Calculated properties

| Crystal | Symmetry | Functional | Result |
|---|---|---|---|
| Rb3AuGe4 | Pmmn | r²SCAN | single-axis rms displacement u_rms (Rb, 0 K) 0.061 angstrom; single-axis rms displacement u_rms (Au, 0 K) 0.041 angstrom; single-axis rms displacement u_rms (Ge, 0 K) 0.051 angstrom |
| HgI2-type ZnCl2 | - | r2SCAN+rVV10 | single-axis rms displacement u_rms (Zn, 0 K) 0.054 angstrom; single-axis rms displacement u_rms (Cl, 0 K) 0.062 angstrom |
| V2SiO5 | Fddd | r2SCAN+U | single-axis rms displacement u_rms (V, 0 K) 0.038 angstrom; single-axis rms displacement u_rms (Si, 0 K) 0.039 angstrom; single-axis rms displacement u_rms (O, 0 K) 0.056 angstrom |
| CdGaON | Pca21 | r²SCAN | single-axis rms displacement u_rms (Cd, 0 K) 0.039 angstrom; single-axis rms displacement u_rms (Ga, 0 K) 0.036 angstrom; single-axis rms displacement u_rms (O, 0 K) 0.056 angstrom; single-axis rms displacement u_rms (N, 0 K) 0.050 angstrom |
| Gd2SCl4 | C2/c | r²SCAN | single-axis rms displacement u_rms (Gd, 0 K) 0.037 angstrom; single-axis rms displacement u_rms (S, 0 K) 0.050 angstrom; single-axis rms displacement u_rms (Cl, 0 K) 0.059 angstrom |
| YPSe2S2 | P-1 | r2SCAN+rVV10 | single-axis rms displacement u_rms (Y, 0 K) 0.044 angstrom; single-axis rms displacement u_rms (P, 0 K) 0.048 angstrom; single-axis rms displacement u_rms (Se, 0 K) 0.047 angstrom; single-axis rms displacement u_rms (S, 0 K) 0.056 angstrom |
| Al2Mn3Si3O12 | Ia-3d | r2SCAN+U | single-axis rms displacement u_rms (Mn, 0 K) 0.046 angstrom; single-axis rms displacement u_rms (Al, 0 K) 0.042 angstrom; single-axis rms displacement u_rms (Si, 0 K) 0.038 angstrom; single-axis rms displacement u_rms (O, 0 K) 0.052 angstrom |
| MoScCa2O6 | P21/c | r2SCAN+U | single-axis rms displacement u_rms (Ca, 0 K) 0.049 angstrom; single-axis rms displacement u_rms (Sc, 0 K) 0.040 angstrom; single-axis rms displacement u_rms (Mo, 0 K) 0.031 angstrom; single-axis rms displacement u_rms (O, 0 K) 0.057 angstrom |
| LiHSO4 | P21/c | r2SCAN+rVV10 | single-axis rms displacement u_rms (Li, 0 K) 0.088 angstrom; single-axis rms displacement u_rms (H, 0 K) 0.131 angstrom; single-axis rms displacement u_rms (S, 0 K) 0.049 angstrom; single-axis rms displacement u_rms (O, 0 K) 0.071 angstrom |
| GaZrHf | Fmmm | r²SCAN | single-axis rms displacement u_rms (Hf, 0 K) 0.032 angstrom; single-axis rms displacement u_rms (Zr, 0 K) 0.037 angstrom; single-axis rms displacement u_rms (Ga, 0 K) 0.039 angstrom |
| ScYLa2O6 | P21/c | r²SCAN | single-axis rms displacement u_rms (La, 0 K) 0.035 angstrom; single-axis rms displacement u_rms (Y, 0 K) 0.034 angstrom; single-axis rms displacement u_rms (Sc, 0 K) 0.040 angstrom; single-axis rms displacement u_rms (O, 0 K) 0.060 angstrom |
| α-MnMoO4-type VCrO4 | - | r2SCAN+U | single-axis rms displacement u_rms (Cr, 0 K) 0.037 angstrom; single-axis rms displacement u_rms (V, 0 K) 0.036 angstrom; single-axis rms displacement u_rms (O, 0 K) 0.059 angstrom |
| Ca2P2Se6 | P21/c | r²SCAN | single-axis rms displacement u_rms (Ca, 0 K) 0.060 angstrom; single-axis rms displacement u_rms (P, 0 K) 0.047 angstrom; single-axis rms displacement u_rms (Se, 0 K) 0.047 angstrom |
| Al2BiP | I-42d | r2SCAN+rVV10 | single-axis rms displacement u_rms (Al, 0 K) 0.054 angstrom; single-axis rms displacement u_rms (Bi, 0 K) 0.035 angstrom; single-axis rms displacement u_rms (P, 0 K) 0.050 angstrom |
| BiKGeS4 | P21/c | r2SCAN+rVV10 | single-axis rms displacement u_rms (K, 0 K) 0.070 angstrom; single-axis rms displacement u_rms (Bi, 0 K) 0.039 angstrom; single-axis rms displacement u_rms (Ge, 0 K) 0.043 angstrom; single-axis rms displacement u_rms (S, 0 K) 0.059 angstrom |
| PdAs2 | C2/c | r²SCAN | single-axis rms displacement u_rms (Pd, 0 K) 0.037 angstrom; single-axis rms displacement u_rms (As, 0 K) 0.038 angstrom |
| LuSF | R-3m | r²SCAN | single-axis rms displacement u_rms (Lu, 0 K) 0.033 angstrom; single-axis rms displacement u_rms (S, 0 K) 0.049 angstrom; single-axis rms displacement u_rms (F, 0 K) 0.062 angstrom |
| PtCu4O5 | P2/m | r²SCAN | single-axis rms displacement u_rms (Cu, 0 K) 0.040 angstrom; single-axis rms displacement u_rms (Pt, 0 K) 0.028 angstrom; single-axis rms displacement u_rms (O, 0 K) 0.052 angstrom |
| AuLaSrTe3 | Pnma | r2SCAN+rVV10 | single-axis rms displacement u_rms (Sr, 0 K) 0.050 angstrom; single-axis rms displacement u_rms (La, 0 K) 0.039 angstrom; single-axis rms displacement u_rms (Au, 0 K) 0.048 angstrom; single-axis rms displacement u_rms (Te, 0 K) 0.041 angstrom |
| La2O3 | R-3c | r²SCAN | single-axis rms displacement u_rms (La, 0 K) 0.034 angstrom; single-axis rms displacement u_rms (O, 0 K) 0.063 angstrom |
| CoTiTeO6 | P-31c | r2SCAN+U | single-axis rms displacement u_rms (Co, 0 K) 0.043 angstrom; single-axis rms displacement u_rms (Ti, 0 K) 0.041 angstrom; single-axis rms displacement u_rms (Te, 0 K) 0.030 angstrom; single-axis rms displacement u_rms (O, 0 K) 0.053 angstrom |
| ordered Hf0.5Zr0.5Se0.5S2.5 | Pm | r2SCAN+rVV10 | single-axis rms displacement u_rms (Hf, 0 K) 0.031 angstrom; single-axis rms displacement u_rms (Zr, 0 K) 0.036 angstrom; single-axis rms displacement u_rms (Se, 0 K) 0.044 angstrom; single-axis rms displacement u_rms (S, 0 K) 0.051 angstrom |
| MgSm2Ge2 | P4/mbm | r²SCAN | single-axis rms displacement u_rms (Sm, 0 K) 0.034 angstrom; single-axis rms displacement u_rms (Mg, 0 K) 0.061 angstrom; single-axis rms displacement u_rms (Ge, 0 K) 0.041 angstrom |
| KGe2V3O9 | P63/mmc | r2SCAN+U | single-axis rms displacement u_rms (K, 0 K) 0.069 angstrom; single-axis rms displacement u_rms (Ge, 0 K) 0.034 angstrom; single-axis rms displacement u_rms (V, 0 K) 0.039 angstrom; single-axis rms displacement u_rms (O, 0 K) 0.059 angstrom |
| ScAlN2 | Pmc21 | r²SCAN | single-axis rms displacement u_rms (Sc, 0 K) 0.040 angstrom; single-axis rms displacement u_rms (Al, 0 K) 0.044 angstrom; single-axis rms displacement u_rms (N, 0 K) 0.052 angstrom |
| Co3O2F4 | P21/c | r2SCAN+U | single-axis rms displacement u_rms (Co, 0 K) 0.039 angstrom; single-axis rms displacement u_rms (O, 0 K) 0.056 angstrom; single-axis rms displacement u_rms (F, 0 K) 0.060 angstrom |
| AuNiAgF6 | P-31c | r2SCAN+U | single-axis rms displacement u_rms (Ag, 0 K) 0.044 angstrom; single-axis rms displacement u_rms (Ni, 0 K) 0.045 angstrom; single-axis rms displacement u_rms (Au, 0 K) 0.035 angstrom; single-axis rms displacement u_rms (F, 0 K) 0.069 angstrom |
| Ru2MgSc3 | P4/mmm | r²SCAN | single-axis rms displacement u_rms (Sc, 0 K) 0.046 angstrom; single-axis rms displacement u_rms (Mg, 0 K) 0.062 angstrom; single-axis rms displacement u_rms (Ru, 0 K) 0.036 angstrom |
| Ta2CuO6 | P-1 | r²SCAN | single-axis rms displacement u_rms (Cu, 0 K) 0.043 angstrom; single-axis rms displacement u_rms (Ta, 0 K) 0.027 angstrom; single-axis rms displacement u_rms (O, 0 K) 0.056 angstrom |
| CaMgNi4 | F-43m | r²SCAN | single-axis rms displacement u_rms (Ca, 0 K) 0.047 angstrom; single-axis rms displacement u_rms (Mg, 0 K) 0.059 angstrom; single-axis rms displacement u_rms (Ni, 0 K) 0.043 angstrom |
| CrTiAs | P-62m | r²SCAN | single-axis rms displacement u_rms (Ti, 0 K) 0.043 angstrom; single-axis rms displacement u_rms (Cr, 0 K) 0.042 angstrom; single-axis rms displacement u_rms (As, 0 K) 0.037 angstrom |
| TaAs | I41md | r²SCAN | single-axis rms displacement u_rms (Ta, 0 K) 0.027 angstrom; single-axis rms displacement u_rms (As, 0 K) 0.034 angstrom |